r2SCAN meta-GGA gives HfTiAgCu [No. 99] a calculated density of 9.856 g cm⁻³, a nearest-neighbor distance averaged over all atoms of 2.742 Å, a length of lattice vector a of 3.276 Å, a lattice parameter c of 6.244 Å and an average distance from the Ag site to its 14 nearest neighbors of 2.952 Å.

r2SCAN meta-GGA predicts that HfZnNiAl [P63mc] has a calculated density of 9.058 g cm⁻³, a nearest-neighbor distance averaged over all atoms of 2.540 Å, a length of lattice vector a of 4.195 Å, a lattice parameter c of 7.927 Å and an average distance from the Zn site to its 11 nearest neighbors of 2.696 Å.

r2SCAN meta-GGA gives RbAgAlF6 [No. 5] a calculated density of 3.621 g cm⁻³, a nearest-neighbor distance averaged over all atoms of 1.953 Å, a length of lattice vector a of 5.635 Å, a lattice constant b of 9.282 Å, a lattice parameter c of 5.863 Å and a cell angle beta (conventional cell) of 91.45 deg.

r2SCAN meta-GGA predicts that Mg2SiSe4 [No. 121] has a calculated density of 3.441 g cm⁻³, a nearest-neighbor distance averaged over all atoms of 2.364 Å, a length of lattice vector a of 6.161 Å, a lattice parameter c of 9.982 Å and an average distance from the Si site to its 4 nearest neighbors of 2.277 Å.

r2SCAN meta-GGA predicts that ZrV2Al2 [P4/mbm] has a calculated density of 5.087 g cm⁻³, a nearest-neighbor distance averaged over all atoms of 2.614 Å, a length of lattice vector a of 7.201 Å, a lattice parameter c of 3.110 Å and an average distance from the V site to its 6 nearest neighbors of 2.641 Å.

DFT (PBEsol) predicts that MgZnCdSe2Te [No. 1] has a calculated density of 4.934 g cm⁻³, a nearest-neighbor distance averaged over all atoms of 2.530 Å, a length of lattice vector a of 7.352 Å, a lattice constant b of 7.370 Å, a lattice parameter c of 7.384 Å and an average distance between Zn and its 4 nearest neighbours of 2.519 Å.

r2SCAN+rVV10 gives magnesium molybdate [No. 15] a calculated density of 4.388 g cm⁻³, a nearest-neighbor distance averaged over all atoms of 1.835 Å, a length of lattice vector a of 6.279 Å, a lattice constant b of 12.01 Å, a lattice parameter c of 4.829 Å and a cell angle beta (conventional cell) of 130.0 deg.

r2SCAN meta-GGA gives Tl2SrPbBr6 [No. 146] a calculated density of 5.037 g cm⁻³, a nearest-neighbor distance averaged over all atoms of 3.093 Å, a length of lattice vector a of 8.141 Å, a lattice parameter c of 20.39 Å, an average distance between Pb and its 6 nearest neighbours of 3.034 Å and an average distance between Sr and its 6 nearest neighbours of 3.046 Å.